Computed values

Q: What does r²SCAN+D4 give for the SbAs (11-20) surface in R3m (10.1-Å-thick slab)?
A: The EA is 4.57 eV.

Task: estimate the DFT-r2SCAN result for ZrTiC2 in P4/mmm.
Answer: electronic density of states near the Fermi level (within about 0.2 eV) 0.134 states/eV per atom

Q: What does PBE+D3(BJ) give for LiMg2Ga in Fm-3m?
A: The electronic density of states near the Fermi level (within about 0.4 eV) is 0.269 states/eV per atom.

Task: estimate the vdW-DF2 result for a sheet of HfZr3S12 (remark: doubtful: it includes the strain energy of another functional's geometry).
Answer: mixing energy relative to isostructural ZrS3 and HfS3 sheets 0.118 meV/atom

Q: What does DFT-PBE give for K2AgBi in Cmcm?
A: The ΔE_f is -0.34 eV per atom.

Task: estimate the PBEsol+D3(BJ) result for the neutral Se vacancy (site 1 of 3) in Mg4TeSe3 in R3m (-3% biaxial epitaxial strain on (0001) (ordered-phase indexing), 32-atom simulation cell, elemental phases as reference) (remark: doubtful: it includes the strain energy of another functional's geometry).
Answer: ΔE_f 4.24 eV

Task: estimate the MACE-MPA-0+D3(BJ) (machine-learned potential) result for the (11-20) surface of HfTiSi2C4 in P3m1 (4.9 Å film).
Answer: surface formation energy 1.83 J/m^2

Task: estimate the DFT-r2SCAN result for W substituting for Ti in TiMoAl6 in P4/mmm (under -1.2% of biaxial strain in the (001) plane, 1 in 4).
Answer: electronic density of states near the Fermi level (within about 0.4 eV) 0.285 states/eV per atom

Task: estimate the AM05 result for MgZn4CdO6 in P3m1.
Answer: effective mass of electrons 0.16 m_e

Task: estimate the DFT (LDA) result for neutral O in an interstitial position in defect chalcopyrite ZnIn2Se4 (-1% biaxial (001) strain, 35-atom supercell, elemental reference states) (remark: doubtful: it includes the strain energy of another functional's geometry).
Answer: ΔE_f -0.65 eV

Q: What does DFT-PBE give for CoVP2 in P63/mmc (remark: without LO-TO splitting)?
A: The ω_max(Γ) is 374 cm^-1.

Q: What does DFT-r2SCAN give for the Al2O3 (11-20) surface in R3m (7.5-Å-thick slab)?
A: The EA is 2.98 eV.
Experimentally, Al2O3 (phase not stated) has an electron affinity of 1.92 eV.